a-HfO2 with OH coverage of 6.7 nm⁻², N atom (bonded to 2 C and Si) of intact adsorbed SiH2(NMe2)2, areal coverage of 0.84 per square nanometer by r²SCAN on r²SCAN+rVV10 geometries (remark: one small patch, and a learned potential made the glass) -> Bader charge of N (ground state) -1.58 e, Bader charge of N (with the core hole, counting its charge) -1.33 e, adsorbate's gain of Bader electrons with the core hole (which overstates the charge transfer) 0.09